Simulation summary

* rhombohedral Al4C3 [R-3m], B on C's site, site 3a at 0 0 0, in the growth that favours it most: r²SCAN with HSE06 band edges charge-state 0 formation energy (EF at the VB maximum) 1.09 eV, charge-state -1 formation energy (EF at the VB maximum) 1.18 eV
* hexagonal La₂O₃ [P3̄m1], N-Ge pair (NO–GeLa): hybrid DFT (HSE06) (remark: the host may rearrange around Ge_La–N_O(-2)) metastable (−/2−) defect level above the top of the valence band 3.07 eV, metastable (−/2−) defect level below the bottom of the conduction band 2.23 eV, metastable (2−/3−) defect level above the top of the valence band 4.76 eV, metastable (2−/3−) defect level below the bottom of the conduction band 0.54 eV